crystal  space group  case  method  remark  result  observed
cubic HgTe  F-43m  -  PBEsol  -  unit cell dimension a 6.512 Å; ρ<sub>calc</sub> 7.892 g cm⁻³; mean NN distance 2.820 Å; avg. distance from Hg to its 4 NNs 2.820 Å  a = 6.43 Å (300 K), density = 8.076 g/cm³ (zincblende, 300 K)
trigonal MgCd<sub>2</sub>O<sub>3</sub>  P3m1  (11-20) facet, 8.7 Å film  PET-MAD-S 1.6+D3(BJ) (machine-learned potential)  -  surface energy per unit area 1.14 J m⁻²  -
TiS<sub>2</sub>  -  neutral titanium vacancy in a sheet, 48-atom cell  PBE  doubtful: the moment doesn't fit the electron count, so bands are partly filled on this k-mesh  net spin magnetic moment per cell 1.5 μ_B; maximum atom-resolved spin moment 0.259 μ_B  -
VNb2CN2  P-6m2  Bi substituting for V, 1 in 4  PBEsol  -  ΔE<sub>sub</sub> 7.08 eV  -